Calculated properties

rhombohedral calcium zinc hafnium oxide CaZnHf$_2$O$_6$ (space group R$\bar{3}$), partner: Ru(0001) | r2SCAN with HSE06's edges | Schottky barrier for electrons against Ru(0001) by r2SCAN with HSE06's edges 2.87 eV | Schottky barrier for holes against Ru(0001) by r2SCAN with HSE06's edges 2.91 eV